Simulation summary

| formula | functional | remark | solute segregation energy from the preferred site in bulk niobium (negative for binding) [eV] |
|---|---|---|---|
| H diffusing along a symmetric Σ5 (210)[001] tilt boundary in BCC niobium | DFT (PBEsol) | the same calculation in r2SCAN missed its lab check | -0.10 |